DFT results

WRu$_2$Ir (Cmcm) was studied in PBEsol, where its incompressibility equals 359 GPa. Within GAM, the (110) surface of Ni8Sb (I4/mmm) (10.6 Å film) (remark: doubtful) is found to have a work function of 4.59 eV. Within HSE06, the (100) NiCu$_2$Al surface (I4/mmm) (film thickness 5.3 Å) is found to have a D(E) averaged from about 0.2 eV below to about 0.2 eV above E$_F$ of 0.309 states/eV per atom. Within vdW-DF2, neutral $\mathrm{S_{Se}}$ (site 2 of 2) in ordered CdS$_{0.4}$Se$_{0.6}$ (C2) (pure-element reservoirs, 40-atom supercell) (remark: doubtful: it includes the strain energy of another functional's geometry) is found to have a formation energy E$_f$ of -0.51 eV. Within r²SCAN+SOC, $\mathrm{Br_{S}}$ (5-fold site) in SrCuInS$_3$ (Cmcm) (site fraction 1/18) (remark: doubtful: it includes the strain energy of another functional's geometry) is found to have an energy of substitution of 0.31 eV. Within DD-RSH-CAM, neutral $\mathrm{V_{O}}$ (site 5 of 5) in Sc$_2$HfSiO$_7$ (Cm) (44-site supercell) is found to have a computed max. energy gap near E$_F$ of 4.077 eV and a computed gap between the highest occupied and lowest unoccupied levels of 4.071 eV. the (11$\bar{2}$0) Co$_2$PdNi surface (P$\bar{6}$m2) (film thickness 5.1 Å) was studied in PET-OMat-S (machine-learned potential), where its surface energy per unit area equals 2.01 J m⁻². Within HISS, Zr$_3$N$_2$ (R3m) is found to have a computed energy gap of 0.00 eV. A neutral Ge-on-Ag antisite in CaAg2Ge2 (I4/mmm) (25-atom cell, from the pure elements) was studied in r²SCAN, where its formation energy E$_f$ equals 0.36 eV. Within PBEsol, GaAl$_3$As$_2$P$_2$ (Pm) is found to have a formation energy from the elements of -0.46 eV per atom. Within PET-OMAD-S (machine-learned potential), SrZn$_2$As$_2$ (I4/mmm) is found to have an average volume per atom of 21.0 Å^3/atom. ZrV$_6$Mn$_2$ (C2/m) was studied in PBEsol, where its average volume per atom equals 13.2 Å^3/atom. Within r²SCAN+rVV10, $\mathrm{P_{O}}$ (next to 1 Hf and 2 Nb) in HfNb$_2$VO$_8$ (Cmmm) (site fraction 1/16) is found to have a D(E) averaged from about 0.4 eV below to about 0.4 eV above E$_F$ of 0.234 states/eV per atom, a spin polarisation of the electronic states near the Fermi level of 76.87 %, a net spin magnetic moment per cell of 4.995 μ_B and a largest on-site spin moment of 1.889 μ_B. CaRhGe3 (I4mm) was studied in HSE06, where its D(E) averaged from about 0.4 eV below to about 0.4 eV above E$_F$ equals 0.308 states/eV per atom. Within r²SCAN, a thin (100)-oriented layer of BaMgAu$_2$Zn (~9 Å thick) is found to have a D(E) averaged from about 0.2 eV below to about 0.2 eV above E$_F$ of 0.497 states/eV per atom. the (001) Pd$_4$As surface (P$\bar{4}$2$_1$c) (film thickness 11.3 Å) was studied in r²SCAN+SOC (remark: doubtful: it includes the strain energy of another functional's geometry), where its surface energy per unit area equals 1.54 J m⁻². Within HSE06, Ga2Al2AsSb3 (Cm) is found to have a computed energy gap of 1.03 eV. Neutral $\mathrm{V_{Mo}}$ (next to 8 Mo) in Mo$_7$Ni (Im$\bar{3}$m) (supercell of 32 atoms, under molybdenum-rich conditions) was studied in HSE06 (remark: doubtful: it includes the strain energy of another functional's geometry), where its formation energy E$_f$ equals 3.61 eV. Within LDA, Ba$_5$V$_5$O$_{14}$ (P$\bar{3}$m1) (remark: doubtful: it includes the strain energy of another functional's geometry) is found to have a formation energy from the elements of -3.02 eV per atom. Within PBEsol, the (10$\bar{1}$0) TiRhP surface (P$\bar{6}$2m) (film thickness 16.2 Å) is found to have a ⟨d$_{NN}$⟩ of 2.405 angstrom, a slab thickness between the outermost nuclei of 14.85 angstrom and a min. internuclear distance of 2.320 angstrom. Within LDA, the (110) Y$_3$PSb$_2$ surface (I4/mmm) (film thickness 11.9 Å) is found to have a computed energy gap of 0.00 eV. Within HSE06, Sc10Sb3As5Se2 (Pm) is found to have a D(E) averaged from about 0.4 eV below to about 0.4 eV above E$_F$ of 0.223 states/eV per atom and a mixing energy relative to Sc$_5$Sb$_4$Se and Sc$_5$As$_4$Se in the I4/m structure of 26.23 meV/atom. $\mathrm{Bi_{Nd}}$ in NdTlS$_2$ (R$\bar{3}$m) (site fraction 1/7) was studied in r²SCAN, where its energy of substitution equals 4.89 eV. Zn substituting for Ge in hexagonal GeSb4Te7 (P-3m1) (1 in 4) was studied in r²SCAN+rVV10, where its computed max. energy gap near E$_F$ equals 0.271 eV and its computed gap between the highest occupied and lowest unoccupied levels equals 0.271 eV. Experiment gives GeSb4Te7 (amorphous) an optical gap of 0.5 eV (film, optical transmission). Within PBEsol, $\mathrm{Re_{Nb}}$ in D022 niobium trialuminide (I4/mmm) (site fraction 1/9) is found to have a D(E) averaged from about 0.4 eV below to about 0.4 eV above E$_F$ of 0.238 states/eV per atom. Within HISS+SOC, the (010) zirconium dioxide surface (C2/m) (film thickness 16.3 Å) is found to have an ionisation energy of 8.13 eV. Within r²SCAN+rVV10, a neutral Co vacancy in RhCo2Ni3Al6 (P4/mmm) (48-atom cell) is found to have a D(E) averaged from about 0.4 eV below to about 0.4 eV above E$_F$ of 0.378 states/eV per atom, a spin polarisation of the electronic states near the Fermi level of 5.17 %, a net spin magnetic moment per cell of 5.859 μ_B and a largest on-site spin moment of 0.939 μ_B. A two-dimensional structure of WSSe (Pnma) (thickness of 3 layers) was studied in rev-vdW-DF2 (remark: doubtful), where its m$_e$* equals 0.58 m₀. Zr$_8$CrFe$_2$Pt (C222) was studied in PBEsol, where its D(E) averaged from about 0.4 eV below to about 0.4 eV above E$_F$ equals 1.251 states/eV per atom, its spin polarisation of the electronic states near the Fermi level equals -0.99 % and its mixing energy relative to Zr$_8$Fe$_3$Pt and Zr$_8$Cr$_3$Pt in the C222 structure equals 6.604 meV/atom. Within HISS+SOC, a neutral Se vacancy (site 1 of 3) in a sheet of Hf2Pt3S7Se3 (30-atom cell) is found to have a computed gap between the highest occupied and lowest unoccupied levels of 1.487 eV. Within r²SCAN, Cu$_5$In (Cmmm) is found to have an average volume per atom of 13.0 Å^3/atom. Within HSE06, the (110) ZnAl$_3$ surface (P4/mmm) (film thickness 10.0 Å) (remark: doubtful: it includes the strain energy of another functional's geometry) is found to have a surface energy per unit area of 0.95 J m⁻².